Calculated properties

In-Ga-Zn oxide (amorphous, 1:2:1 metal atomic ratio), O atom (bonded to 2 In and 2 Zn; 3.66 Å from the defect) at an O vacancy (charge +2; the missing O was bonded to 2 Ga and 1 Zn; nearest metals Zn at 2.1 Å, Ga at 2.3 Å, Ga at 2.9 Å, Ga at 3.0 Å and Zn at 3.7 Å); r²SCAN (remark: such values missed their lab check; a learned potential made the glass); C_Q(¹⁷O) -4.06 MHz; electric field gradient asymmetry parameter 0.89
a-In-Ga-O (cation ratio In:Ga = 1:1), O atom (bonded to 3 In; 3.08 Å from the defect) at an O vacancy holding two H (charge 0; as two H on metals; the missing O was bonded to 2 In and 1 Ga; nearest metals Ga at 1.7 Å, In at 2.2 Å, In at 2.2 Å, In at 3.6 Å and Ga at 3.7 Å); LAK on r²SCAN geometries (remark: such values missed their lab check; a learned potential made the glass); C_Q(¹⁷O) 5.43 MHz
In-Ga-Zn oxide (amorphous, 3:1:1 metal atomic ratio), O atom (bonded to 2 In and 1 Ga; 3.47 Å from the defect) at interstitial H (charge +1; as a hydroxyl; nearest metals In at 2.3 Å, In at 2.6 Å, In at 2.7 Å, In at 2.9 Å and In at 3.3 Å); HSE06 on r²SCAN geometries (remark: such values missed their lab check; a learned potential made the glass; includes a lasting rearrangement of the glass); C_Q(¹⁷O) 5.24 MHz
a-In-Ga-O (cation ratio In:Ga = 2:1), O atom (bonded to 2 In and 1 Ga; 2.77 Å from the defect) at an O vacancy (charge +2; the missing O was bonded to 4 In; nearest metals In at 2.3 Å, In at 2.3 Å, In at 2.5 Å, In at 2.7 Å and Ga at 3.8 Å); LAK on r²SCAN geometries (remark: such values missed their lab check; a learned potential made the glass); C_Q(¹⁷O) 5.08 MHz
a-In-Zn-O (cation ratio In:Zn = 1:1), O atom (bonded to 2 In and 2 Zn; 3.68 Å from the defect) at an O vacancy (charge +2; the missing O was bonded to 1 In and 3 Zn; nearest metals In at 1.9 Å, Zn at 2.2 Å, Zn at 2.6 Å, Zn at 3.0 Å and Zn at 3.3 Å); r²SCAN (remark: such values missed their lab check; a learned potential made the glass; includes a lasting rearrangement of the glass); C_Q(¹⁷O) -1.51 MHz; electric field gradient asymmetry parameter 0.77
In-Ga-Zn oxide (amorphous, 1:4:1 metal atomic ratio), O atom (bonded to 3 Ga and 1 Zn at 1.89 to 2.19 Å), quenched structure 3, no defects; r²SCAN (remark: such values missed their lab check; a learned potential made the glass); C_Q(¹⁷O) 2.64 MHz; electric field gradient asymmetry parameter 0.86
a-Ga-Zn-O (cation ratio Ga:Zn = 1:5), O atom (bonded to 4 Zn; 2.70 Å from the defect) at an O vacancy holding one H (charge -1; as H on metal; the missing O was bonded to 4 Zn; nearest metals Zn at 1.6 Å, Zn at 1.8 Å, Zn at 1.8 Å, Zn at 2.5 Å and Zn at 3.4 Å); LAK on r²SCAN geometries (remark: such values missed their lab check; a learned potential made the glass; metals trap two of the electrons, and in HSE06 such forms are almost never as stable as charge +1); C_Q(¹⁷O) 1.68 MHz
a-In-Ga-O (cation ratio In:Ga = 1:5), O atom (bonded to 3 Ga; 2.91 Å from the defect) at an O vacancy holding one H (charge -1; as H on metal; the missing O was bonded to 1 In and 2 Ga; nearest metals In at 1.8 Å, Ga at 2.0 Å, Ga at 2.2 Å, Ga at 3.3 Å and Ga at 3.5 Å); HSE06 on r²SCAN geometries (remark: such values missed their lab check; a learned potential made the glass; metals trap two of the electrons, and in HSE06 such forms are almost never as stable as charge +1); C_Q(¹⁷O) 5.55 MHz
a-Ga-Zn-O (cation ratio Ga:Zn = 5:1), O atom (bonded to 4 Ga; 3.58 Å from the defect) at interstitial H (charge -1; as a hydroxyl; nearest metals Ga at 2.4 Å, Ga at 2.5 Å, Ga at 2.8 Å, Ga at 3.0 Å and Ga at 3.2 Å); HSE06 on r²SCAN geometries (remark: such values missed their lab check; a learned potential made the glass; metals trap two of the electrons; includes a lasting rearrangement of the glass); C_Q(¹⁷O) -1.71 MHz
amorphous In-Ga oxide (In:Ga = 1:2), O atom (bonded to 1 In and 2 Ga at 1.83 to 2.17 Å), defect-free, quenched sample 6; HSE06 on r²SCAN geometries (remark: such values missed their lab check; a learned potential made the glass); C_Q(¹⁷O) -5.88 MHz
amorphous In2O3, O atom (bonded to 3 In; 3.04 Å from the defect) at an O vacancy holding two H (charge 0; as two H on metals; the missing O was bonded to 3 In; nearest metals In at 2.2 Å, In at 2.3 Å, In at 2.4 Å, In at 3.2 Å and In at 3.2 Å); LAK on r²SCAN geometries (remark: such values missed their lab check; a learned potential made the glass); C_Q(¹⁷O) -3.08 MHz
amorphous In-Zn oxide (In:Zn = 1:2), O atom (bonded to 3 In and 2 Zn at 2.11 to 2.32 Å), defect-free, quenched sample 5; r²SCAN (remark: such values missed their lab check; a learned potential made the glass); C_Q(¹⁷O) -2.17 MHz; electric field gradient asymmetry parameter 0.81
amorphous In-Ga-Zn oxide (In:Ga:Zn = 2:1:3), O atom (bonded to 2 In, 1 Ga and 1 Zn; 2.35 Å from the defect) at interstitial H (charge -1; as a hydroxyl; nearest metals In at 2.5 Å, In at 2.5 Å, Zn at 2.9 Å, In at 2.9 Å and Zn at 3.0 Å); HSE06 on r²SCAN geometries (remark: such values missed their lab check; a learned potential made the glass; metals trap two of the electrons, and in HSE06 such forms are almost never as stable as charge +1; includes a lasting rearrangement of the glass; the sign means little, as η is near 1); C_Q(¹⁷O) -2.68 MHz
a-In-Zn-O (cation ratio In:Zn = 1:3), O atom (bonded to 2 In and 2 Zn; 2.99 Å from the defect) at interstitial H (charge +1; as a hydroxyl; nearest metals Zn at 2.4 Å, Zn at 2.4 Å, Zn at 2.6 Å, Zn at 2.6 Å and In at 2.6 Å); LAK on r²SCAN geometries (remark: such values missed their lab check; a learned potential made the glass); C_Q(¹⁷O) 2.55 MHz
a-Ga-Zn-O (cation ratio Ga:Zn = 2:1), O atom (bonded to 2 Ga and 1 Zn; 3.69 Å from the defect) at interstitial H (charge -1; as H on metal; nearest metals Ga at 1.6 Å, Zn at 1.8 Å, Zn at 3.0 Å, Ga at 3.4 Å and Ga at 3.4 Å); HSE06 on r²SCAN geometries (remark: such values missed their lab check; a learned potential made the glass; usually not the lowest form at this charge); C_Q(¹⁷O) 5.44 MHz
In-Ga-Zn oxide (amorphous, 3:2:1 metal atomic ratio), O atom (bonded to 1 In and 2 Ga; 2.65 Å from the defect) at interstitial H (charge -1; as a hydroxyl; nearest metals Ga at 2.3 Å, Ga at 2.5 Å, In at 2.6 Å, In at 3.1 Å and In at 3.2 Å); r²SCAN (remark: such values missed their lab check; a learned potential made the glass; metals trap two of the electrons, and in HSE06 such forms are almost never as stable as charge +1; includes a lasting rearrangement of the glass); C_Q(¹⁷O) 5.36 MHz; electric field gradient asymmetry parameter 0.51
a-Ga2O3, O atom (bonded to 3 Ga at 1.87 to 1.92 Å), quenched structure 7, no defects; r²SCAN (remark: such values missed their lab check; a learned potential made the glass); C_Q(¹⁷O) 5.73 MHz; electric field gradient asymmetry parameter 0.46
In-Ga-Zn oxide (amorphous, 4:1:1 metal atomic ratio), O atom (bonded to 3 In and 1 Ga; 3.18 Å from the defect) at an O vacancy with one H 3.2 Å away (charge -1; as H on metal; the missing O was bonded to 2 In, 1 Ga and 1 Zn; the metals nearest to the vacant site are Ga at 1.5 Å, In at 1.9 Å, In at 2.1 Å, Ga at 3.7 Å and In at 3.8 Å); LAK on r²SCAN geometries (remark: such values missed their lab check; a learned potential made the glass; it may ionize in a larger cell; metals trap two of the electrons, and in HSE06 such forms are almost never as stable as charge +1; includes a lasting rearrangement of the glass); C_Q(¹⁷O) 2.28 MHz
In-Ga-Zn oxide (amorphous, 2:1:1 metal atomic ratio), O atom (bonded to 3 In; 2.93 Å from the defect) at an O vacancy with one H 2.6 Å away (charge -1; as H on metal; the missing O was bonded to 3 In; the metals nearest to the vacant site are In at 1.7 Å, In at 1.8 Å, In at 2.3 Å, In at 3.1 Å and Ga at 3.4 Å); LAK on r²SCAN geometries (remark: such values missed their lab check; a learned potential made the glass; it may ionize in a larger cell; metals trap two of the electrons, and in HSE06 such forms are almost never as stable as charge +1); C_Q(¹⁷O) 3.89 MHz
amorphous In-Ga-Zn oxide (In:Ga:Zn = 10:1:1), O atom (bonded to 3 In; 2.96 Å from the defect) at interstitial H (charge +1; as a hydroxyl; nearest metals In at 2.7 Å, In at 2.7 Å, In at 2.7 Å, In at 3.2 Å and In at 3.2 Å); LAK on r²SCAN geometries (remark: such values missed their lab check; a learned potential made the glass; the structure isn't a minimum in HSE06); C_Q(¹⁷O) -1.69 MHz
a-Ga-Zn-O (cation ratio Ga:Zn = 1:1), O atom (bonded to 1 Ga and 2 Zn; 3.92 Å from the defect) at interstitial H (charge -1; as a hydroxyl; nearest metals Zn at 2.2 Å, Zn at 2.3 Å, Zn at 2.4 Å, Zn at 2.5 Å and Zn at 2.8 Å); LAK on r²SCAN geometries (remark: such values missed their lab check; a learned potential made the glass; metals trap two of the electrons; includes a lasting rearrangement of the glass); C_Q(¹⁷O) 3.12 MHz
In-Ga-Zn oxide (amorphous, 1:3:2 metal atomic ratio), O atom (bonded to 1 Ga and 2 Zn; 3.43 Å from the defect) at interstitial H (charge +1; as a hydroxyl; nearest metals Ga at 2.4 Å, Zn at 2.6 Å, Ga at 2.7 Å, Ga at 2.9 Å and Zn at 3.0 Å); HSE06 on r²SCAN geometries (remark: such values missed their lab check; a learned potential made the glass); C_Q(¹⁷O) 4.84 MHz
a-In-Zn-O (cation ratio In:Zn = 1:5), O atom (bonded to 2 In and 2 Zn at 2.00 to 2.26 Å), quenched structure 4, no defects; HSE06 on r²SCAN geometries (remark: such values missed their lab check; a learned potential made the glass); C_Q(¹⁷O) -2.79 MHz
a-In-Zn-O (cation ratio In:Zn = 5:1), O atom (bonded to 4 In; 3.06 Å from the defect) at interstitial H (charge -1; as H on metal; nearest metals In at 1.8 Å, In at 2.3 Å, In at 2.4 Å, In at 3.6 Å and In at 3.7 Å); r²SCAN (remark: such values missed their lab check; a learned potential made the glass; usually not the lowest form at this charge; includes a lasting rearrangement of the glass); C_Q(¹⁷O) 2.08 MHz; electric field gradient asymmetry parameter 0.52
In-Ga-Zn oxide (amorphous, 1:3:6 metal atomic ratio), O atom (bonded to 1 Ga and 3 Zn; 3.75 Å from the defect) at interstitial H (charge +1; as a hydroxyl; nearest metals Ga at 2.5 Å, Zn at 2.6 Å, In at 3.0 Å, Zn at 3.0 Å and Zn at 3.1 Å); r²SCAN (remark: such values missed their lab check; a learned potential made the glass); C_Q(¹⁷O) -2.04 MHz; electric field gradient asymmetry parameter 0.77
amorphous In-Ga oxide (In:Ga = 3:1), O atom (bonded to 3 In and 1 Ga; 3.51 Å from the defect) at an O vacancy holding one H (charge +1; as H on metal; the missing O was bonded to 3 In; nearest metals In at 2.2 Å, In at 2.5 Å, In at 2.6 Å, In at 2.8 Å and Ga at 3.0 Å); LAK on r²SCAN geometries (remark: such values missed their lab check; a learned potential made the glass); C_Q(¹⁷O) 2.13 MHz
In-Ga-Zn oxide (amorphous, 1:1:4 metal atomic ratio), O atom (bonded to 4 Zn; 3.10 Å from the defect) at an O vacancy holding one H (charge +1; as H on metal; the missing O was bonded to 1 In and 2 Zn; nearest metals Zn at 1.7 Å, Zn at 1.7 Å, Zn at 2.8 Å, In at 3.0 Å and In at 3.3 Å); HSE06 on r²SCAN geometries (remark: such values missed their lab check; a learned potential made the glass; includes a lasting rearrangement of the glass); C_Q(¹⁷O) -0.97 MHz
a-In-Zn-O (cation ratio In:Zn = 2:1), O atom (bonded to 4 In; to 3 In without the defect; 3.72 Å from the defect) at an O vacancy (charge +2; the missing O was bonded to 4 In; nearest metals In at 2.4 Å, In at 2.4 Å, In at 2.7 Å, In at 2.9 Å and Zn at 3.6 Å); HSE06 on r²SCAN geometries (remark: such values missed their lab check; a learned potential made the glass); C_Q(¹⁷O) 2.28 MHz
In-Ga-Zn oxide (amorphous, 2:1:2 metal atomic ratio), O atom (neighbours Ga at 1.85 Å (which has 4 O), Zn at 2.04 Å (3 O), In at 2.18 Å (5 O), Zn at 2.43 Å (5 O); 3.59 Å from the defect) at an O vacancy with one H 3.5 Å away (charge -1; as H on metal; the missing O was bonded to 2 In and 1 Zn; the metals nearest to the vacant site are In at 1.6 Å, Zn at 1.7 Å, Zn at 1.8 Å, In at 3.6 Å and Zn at 4.0 Å); r²SCAN (remark: such values missed their lab check; a learned potential made the glass; metals trap two of the electrons, and in HSE06 such forms are almost never as stable as charge +1); C_Q(¹⁷O) 3.71 MHz; electric field gradient asymmetry parameter 0.80
amorphous InGaZnO4 (cooled at 3 K/ps), O atom (bonded to 2 In and 1 Zn; 3.64 Å from the defect) at an O vacancy with one H 4.4 Å away (charge +1; as H on metal; the missing O was bonded to 2 Ga and 1 Zn; the metals nearest to the vacant site are Ga at 1.8 Å, Ga at 2.0 Å, Zn at 2.7 Å, Zn at 2.9 Å and Zn at 3.2 Å); LAK on r²SCAN geometries (remark: such values missed their lab check; a learned potential made the glass); C_Q(¹⁷O) 4.27 MHz
amorphous In-Ga-Zn oxide (In:Ga:Zn = 2:3:1), O atom (bonded to 1 In, 2 Ga and 1 Zn; 2.79 Å from the defect) at an O vacancy with one H 4.2 Å away (charge -1; as H on metal; the missing O was bonded to 2 In and 2 Ga; the metals nearest to the vacant site are In at 1.6 Å, Zn at 1.8 Å, Ga at 1.9 Å, Ga at 3.1 Å and Ga at 3.6 Å); HSE06 on r²SCAN geometries (remark: such values missed their lab check; a learned potential made the glass; it may ionize in a larger cell; metals trap two of the electrons, and in HSE06 such forms are almost never as stable as charge +1); C_Q(¹⁷O) -3.23 MHz
a-Ga-Zn-O (cation ratio Ga:Zn = 1:2), O atom (bonded to 1 Ga and 2 Zn at 1.81 to 1.92 Å), quenched structure 6, no defects; r²SCAN (remark: such values missed their lab check; a learned potential made the glass); C_Q(¹⁷O) 5.63 MHz; electric field gradient asymmetry parameter 0.39